With LAK on r2SCAN geometries, we obtain for a Zn atom (neighbours O at 1.89, 1.95 and 2.04 Å; H at 1.74 Å; nearest metal Ga at 3.02 Å; 1.74 Å from the defect) at an O vacancy holding one H (charge -1; as H on metal; the missing O was bonded to 1 In and 2 Zn; nearest metals Zn at 1.9 Å, In at 2.2 Å, Zn at 2.4 Å, Ga at 3.0 Å and Zn at 3.5 Å) in amorphous InGaZnO4 (remark: such values missed their lab check; a learned potential made the glass; metals trap two of the electrons, and in HSE06 such forms are almost never as stable as charge +1) an electric quadrupole interaction constant C_Q(⁶⁷Zn) of 23.5 MHz and a ηQ of 0.32.